DFT results

We ran HSE06 on r²SCAN geometries on an In atom (bonded to 5 O and 1 H; to 6 O without the defect; 2.29 Å from the defect) at an O vacancy holding one H (charge +1; as H on metal; the missing O was bonded to 3 In and 1 Ga; nearest metals Ga at 2.0 Å, In at 2.3 Å, In at 2.4 Å, In at 2.5 Å and In at 2.9 Å) in amorphous 3:1:1 indium-gallium-zinc oxide (remark: such values missed their lab check, which had only other elements; a learned potential made the glass) and found that its ¹¹⁵In nuclear quadrupole coupling constant (C_Q) is -246 MHz. We ran HSE06-D3(BJ)//r²SCAN+rVV10 on the reaction N-H* + Hf(MeCp)2Me2 → N-Hf(MeCp)2Me* + CH4 (Hf(MeCp)2Me2 = dimethylbis(methylcyclopentadienyl)hafnium) on amorphous Si3N4 with 4.3 NH2 and 4.3 NH per nm² (2.33 nm² cell) (remark: not checked against measurements; its edge-sharing tetrahedra may be unusually reactive; one patch of a glass that a learned potential made; the slab has a lower form) and found that its reaction energy to the adsorbed products, relative to the separated reactants is -2.43 eV, its reaction energy including product desorption, relative to the separated reactants is -2.21 eV and its desorption energy E_des of the gas-phase product is 0.22 eV. We ran ωB97M-V//ωB97X-D3(BJ) on the gas-phase dissociation ZnEt(iPr)⁺ → Zn(iPr) + C2H5⁺ (remark: not checked against measurements) and found that its ΔE_diss(0 K) is 2.87 eV. When Crᵢ in diamond (C) is calculated with r²SCAN with HSE06 band edges (remark: a lower state may be missing; a charge may not be stable), the lowest stable charge state is -2 e. When isopropoxodimethylaluminium adsorbed on a full inhibitor layer of aniline (bound by aniline + OH* → C6H6N* + H2O; 4.5 per nm²) on amorphous Al2O3 with 7.2 OH per nm² (1.11 nm² cell) is calculated with optB88-vdW//r²SCAN+rVV10 (remark: not checked against measurements; one patch of a glass that a learned potential made; the slab has a lower form), the molecular adsorption energy, E(surface + molecule) − E(surface) − E(molecule) is -0.69 eV. When Rh on Zr's site in monoclinic ZrO2 [P21/c] (net spin 1 μB at charge 0 and 0 μB at charge -1) is calculated with r2SCAN (remark: such values missed their lab check), the reorganisation energy λ for q = 0, starting at the q = -1 equilibrium geometry is 0.70 eV, the S (q = 0, from the q = -1 geometry) is 12, the 1D effective phonon energy ħΩ, charge 0, 0/-1 CCD is 49 meV, the reorganisation energy λ for q = -1, starting at the q = 0 equilibrium geometry is 0.76 eV, the S (q = -1, from the q = 0 geometry) is 13 and the 1D effective phonon energy ħΩ, charge -1, 0/-1 CCD is 50 meV. We ran r²SCAN+rVV10 on the reaction AsH3(g) + H* → AsH2* + H2(g) (exchange with a surface group; the molecule's H atom bonds to the surface group's H atom, and the rest of the molecule stays on the surface) at a surface P atom on H-covered, 2×2-reconstructed In₀.₅Ga₀.₅P(001) surface (every dimer bearing a single H, lateral cell area of 1.28 nm²) (remark: one random arrangement of the alloy) and found that its difference in zero-point energy between the transition state and the adsorbed state is -0.06 eV, its zero-point vibrational energy (ZPVE) correction to the TS energy, relative to the separated reactants is -0.03 eV, its zero-point vibrational energy (ZPVE) correction to the adsorption energy of the reactant before it reacts is 0.04 eV and its zero-point vibrational energy (ZPVE) correction to the reaction energy between separated reactants and separated products is -0.12 eV. We ran r²SCAN+rVV10 on the reaction O-H* + AlMe2(OiPr) → O-AlMe2* + iPrOH (AlMe2(OiPr) = isopropoxodimethylaluminium) on amorphous HfO₂ with 6.7 OH/nm² (lateral cell area: 1.19 nm²) (remark: one patch of a glass that a learned potential made) and found that its d(Al–O) of the new bond in the product is 1.86 Å. We ran PW6B95-D3(BJ)//ωB97X-D3(BJ) on the gas-phase reaction MoO2Br2 + Si(OH)(NH2)3 → MoO(OSi(NH2)3)(OH)Br2 (second reactant: a molecular model of a silanol on nitride; surface modeled: silicon nitride) (remark: not checked against measurements; another of the model's groups binds in the highest saddle, which may lie too low; part of the path wasn't followed, so the barrier may be higher) and found that its H(TS) − H(separated reactants) at 298 K on the singlet (S = 0) surface is 9.9 kJ/mol. We ran PBE0-D3(BJ)/SMD//B3LYP-D4 on the reaction of Si(NH₂)₂F-NHSiH₃ (SiN cluster model) with liquid water to break the Si-N bond (no further explicit waters, etchant at 1 mol/L, associative path) (remark: this method missed its lab check) and found that its G(reactant complex) − G(separated reactants) at 25 °C is 5.9 kJ/mol, its Gibbs energy of activation for TS1 measured from the separated reactants (Si-O formation and H transfer, 25 °C) is 82.2 kJ/mol, its Gibbs free energy of the first intermediate (adduct) relative to the separated reactants at 25 °C is -28.9 kJ/mol, its ΔG‡(TS2, H transfer) measured from the separated reactants at 25 °C is 77.3 kJ/mol, its Gibbs free energy of the second intermediate (adduct) relative to the separated reactants at 25 °C is 35.9 kJ/mol and its ΔG‡ for Si-N bond cleavage via TS3 measured from the separated reactants at 25 °C is 41.4 kJ/mol. We ran RPBE ΔSCF on r²SCAN+rVV10 geometries on a surface Mo atom (bonded to H and 10 Mo, and to C and In of the adsorbate; 0.3 Å above the adsorbate-free surface's top heavy atom) beside the adsorbed product of the step InMe3 → InMe2* + Me* on clean Mo(110) surface (0.89 nm⁻² coverage) (remark: its lab check passed, but had no case like this; the product may have lower forms) and found that its Mo 3d5/2 BE (vs. EF, one-point calibration to experiment) is 227.96 eV and its binding energy offset of the molybdenum 3d5/2 photoemission peak from the substrate's own peak is 0.07 eV. We ran HSE06 (relaxed in HSE06) on one N atom replacing one O atom in amorphous In-Ga-Zn oxide (In:Ga:Zn atomic ratio 1:2:1) (oxygen position formerly bound to gallium (1.84 Å), zinc (1.92 Å) and indium (2.10 Å)) (remark: a learned potential made the glass; not checked against measurements, and a related check on crystals missed; one site in one model; includes a lasting rearrangement of the glass) and found that its effective electron–electron correlation energy U is 1.07 eV. When CH₃NH₂* on TiSi₂(131) (C54 phase, Si/Ti termination, cell with a < b < c) is calculated with optB88-vdW//rev-vdW-DF2 (remark: the same calculation in rev-vdW-DF2 missed its lab check on binding energies), the free energy of adsorption with harmonic vibrational contributions at 200 °C and 10 Pa is -0.44 eV, the free energy of adsorption with harmonic vibrational contributions at 300 °C and 10 Pa is -0.20 eV and the free energy of adsorption with harmonic vibrational contributions at 400 °C and 10 Pa is 0.03 eV. When gaseous FeCl(CO)4 (name: tetracarbonylchloroiron) is calculated with ωB97M-V without VV10//ωB97X-D3(BJ), the magnitude of the dipole moment is 3.46 D. We ran PBEsol on interfacial Ag at coincident Cu(001)/TiN(001) (1 solute per 0.83 nm², 13:9 surface unit cell match, twist angle 33.7°, TiN strain 1.5% and 1.5%) (remark: the same calculation in r2SCAN missed its lab check; an idealized interface, with no sites tried inside the TiN) and found that its Rice-Wang change in work of separation per solute atom, solute on the Cu fracture surface (negative if embrittling) is -0.28 eV. When a C vacancy near the interface of SiO2 on 4H-SiC(1-100) (5.6 Å past interface 1 into 4H-SiC, position bonded to 4 silicon atoms) is calculated with TASK (remark: one site in one model; a metastable level in HSE06; the same calculation in HSE06 missed its lab check), the (0/-1) charge transition level above the VBM of 4H-SiC is 2.45 eV.